crystal, theory, total energy per atom referenced to the wurtzite (B4) structure [meV/atom]
B3 zinc monoxide, optB88-vdW, 11.33